We ran GGA-PBEsol on HFeSe2 (space group Pnnm) (under +0.8% of biaxial strain in the (001) plane (on the ordered crystal's own axes)) (remark: doubtful: the average over energy may be far from the value at the Fermi level itself, and can even change the other way) and found that its density of states within about 0.4 eV of the Fermi level is 0.610 states/eV per atom and its spin polarisation near the Fermi level is -10.38 %. When bct elemental tin (space group No. 139) is calculated with r²SCAN, the density of states within about 0.4 eV of the Fermi level is 0.507 states/eV per atom, the elastic constant C11 is 59.78 GPa, the elastic constant C12 is 51.54 GPa, the elastic constant C13 is 51.88 GPa, the elastic constant C33 is 40.22 GPa and the elastic constant C44 is 8.71 GPa. When neutral interstitial B (B_i) in Re2N (space group No. 194) (24-atom simulation cell) is calculated with GGA-PBE, the density of states within about 0.4 eV of the Fermi level is 0.390 states/eV per atom. When a B-on-C substitution (BC) (site 2 of 2) in Si2CGe (space group No. 156) (12.5% B substitution) is calculated with GGA-PBEsol, the density of states within about 0.4 eV of the Fermi level is 0.159 states/eV per atom. When WVS4 (space group No. 187) is calculated with vdW-DF-C09, the density of states within about 0.4 eV of the Fermi level is 0.330 states/eV per atom, the spin polarisation near the Fermi level is -14.21 % and the largest spin moment on one atom is 0.611 μB. When a Hf-on-Nb substitution (HfNb) in TaNbC2 (space group No. 187) (25% Hf substitution) is calculated with BLYP, the density of states within about 0.4 eV of the Fermi level is 0.704 states/eV per atom. We ran LAK on Hf2ZrC3 (space group No. 12) and found that its density of states within about 0.4 eV of the Fermi level is 0.122 states/eV per atom. When Ti8CN3 (space group No. 65) is calculated with r²SCAN, the density of states within about 0.4 eV of the Fermi level is 0.476 states/eV per atom. When a Ta-on-Nb substitution (TaNb) in AlB2-type niobium diboride (space group No. 191) (1-in-8 doping, with +1.2% equibiaxial strain parallel to (0001)) is calculated with DFT-LDA, the density of states within about 0.4 eV of the Fermi level is 0.315 states/eV per atom. We ran GGA-PBE on an In-on-Na substitution (InNa) in NaAg2 (space group No. 227) (substitution level 1/8) and found that its density of states within about 0.4 eV of the Fermi level is 0.314 states/eV per atom. We ran SCAN on elemental chromium (Cr) (space group No. 229) (remark: doubtful) and found that its density of states within about 0.4 eV of the Fermi level is 0.637 states/eV per atom. We ran RPBE on a substitutional I dopant (ISe) in elemental selenium (Se) (space group No. 221) (substitution level 1/64) and found that its density of states within about 0.4 eV of the Fermi level is 0.524 states/eV per atom.